DFT results

Q: What does revTPSS give for rhombohedral Si7C3Ge4 [#160]?
A: The DOS within ~0.4 eV of EF is 0.134 states/eV per atom.

Task: estimate the DFT-PBEsol result for rhombohedral Sb10Te3 [#166] (biaxial ε∥ = +1.5%, (0001) plane).
Answer: DOS within ~0.4 eV of EF 0.210 states/eV per atom, E_strained − E_unstrained 3.492 meV per atom and mean in-plane stress σ∥ (positive = tensile) 1.247 GPa